formula	symmetry	case	theory	result
WTe$_{2}$	Pmn2$_{1}$	-	HSE06+D3(BJ)	volume 23.8 Å³/atom
AlB2-type MgB2	P6/mmm	(10-11) surface, 6.3 Å film	PBEsol	density of states within about 0.2 eV of the Fermi level 0.389 states/eV per atom